r²SCAN with HSE06 band edges gives As<sub>In</sub> in ordered In<sub>0.125</sub>Al<sub>0.875</sub>N in No. 8 (chemically ordered alloy, elemental reservoirs (Δμ<sub>i</sub> = 0 for all species)) (remark: not checked against measurements) a formation energy (E<sub>F</sub> = E<sub>g</sub>/2) of 0.89 eV and a thermodynamically stable charge state at E<sub>F</sub> = E<sub>VBM</sub> + E<sub>g</sub>/2 of 2 e.
ωB97X-D3(BJ) predicts that gaseous MoCp(CO)(NO)⁺ (doublet, cation of: carbonyl(cyclopentadienyl)(nitrosyl)molybdenum) has a charge on the Mo atom from Hirshfeld population analysis (HPA) of 0.62 e, a Hirshfeld charge of the cyclopentadienyl ligand of 0.29 e, a Hirshfeld partial charge on the carbonyl (CO) ligand of 0.14 e, a Hirshfeld charge on the nitrosyl ligand of -0.05 e, a Hirshfeld atomic spin population of molybdenum of 1.12 and an integrated spin density on the cyclopentadienyl moiety (Hirshfeld partitioning) of 0.11.
DD-RSH-CAM predicts that Sn on Ba's site in tetragonal BaTiO3 in P4mm (remark: the perfect host is probably unstable at 0 K) has a zero-phonon transition energy for hole capture by the q = 0 defect of 2.32 eV, a lattice relaxation energy for hole capture by the 0 charge state of 1.22 eV, a ⟨ħω⟩ (h⁺ capture, initial q = 0) of 46 meV, a lower bound on the electron–phonon coupling strength (Huang–Rhys S) for hole capture at defect charge 0 of 26.2, a classical energy barrier for hole capture by multiphonon emission at charge 0 of 0.25 eV and a vertical emission energy for radiative hole capture by the 0 state of 1.10 eV.
DFT-r2SCAN predicts that a TaN(001)/a-SiO<sub>2</sub>/TaN(001) stack with 4.0 × 10¹⁴ cm⁻² of additional O (interface-1) (remark: one small model of the interface) has a density per area of Ta–O bonds joining the electrode to the oxide of 8.8 per nm² and a mean Ta–O bond distance between electrode and oxide of 2.00 Å.
RPBE ΔSCF on r²SCAN+rVV10 geometries gives an O atom (bonded to C, and to Si of the surface) of intact adsorbed COS on clean NiSi(010) slab (Miller indices referred to the Pnma cell with b shortest) (coverage = 0.89/nm2) (remark: its lab check passed, but had no case like this; the thin slab distorts; the surface is metastable, as it has a lower form) an O 1s BE (vs. E<sub>F</sub>, one-point calibration to experiment) of 531.75 eV.
r²SCAN+rVV10//rev-vdW-DF2 gives the reaction SiI2OC(CH3)(CHC(CH3)(O))* → acac* + SiI2* on Si-terminated PtSi(011) (axes b < a < c) (acac: acetylacetonate) (remark: not checked against measurements) a ΔE<sub>rxn</sub> (species adsorbed separately) of 0.88 eV.
r²SCAN+rVV10 predicts that the etch step *HfF5 + HCl(g) → *HfF5-Cl + H (on 1 F) (HCl splitting its H-Cl bond) on F-covered monoclinic HfO<sub>2</sub>(-111), 18.3 F atoms/nm² (lateral cell area of 1.31 nm²) (remark: not checked against measurements; the surface is metastable, as it has a lower form) has an energy barrier from the adsorbed state of 0.84 eV, a ΔE<sub>TS</sub> (relative to the separated reactants) of 0.48 eV and an overall barrier (largest rise from any state to a later one) of 0.84 eV.
LAK on r²SCAN geometries predicts that an H atom (of a hydroxyl; nearest O at 0.966 and 2.48 Å; its O has Ga at 2.05 Å (which has 5 O), Ga at 2.10 Å (5 O), Zn at 2.18 Å (4 O)) at interstitial H (charge -1; as a hydroxyl; nearest metals Ga at 2.5 Å, Ga at 2.6 Å, Zn at 2.6 Å, Ga at 2.8 Å and Zn at 2.9 Å) in a-InGaZnO<sub>4</sub> obtained at a quenching rate of 270 K ps⁻¹ (remark: such values missed their lab check, which had only other elements; a learned potential made the glass; it may ionize in a larger cell; metals trap two of the electrons, and in HSE06 such forms are almost never as stable as charge +1) has a C_Q(²H) of 0.301 MHz and a quadrupolar asymmetry of 0.04.